Computed values

* melt-quenched amorphous Si0.4286N0.5714, Ca_i center, averaged over sites, Fermi level at the valence band maximum, referenced to fcc Ca: r2SCAN meta-GGA (remark: the same calculation in HSE06 failed its lab check in oxides; a learned potential made the glass) E_f (q = 0) -0.36 eV